First-principles data

Calculations on Si-for-Mo substitution at the (103)[010] symmetric tilt grain boundary in MoSi2 with the C11b structure (substituting on the most compressed Mo site, one antisite atom per 0.99 nm²) with r2SCAN (remark: not checked against measurements) yield an energy change on moving the solute from a substitutional site in bulk MoSi2 to the segregation site of -0.35 eV.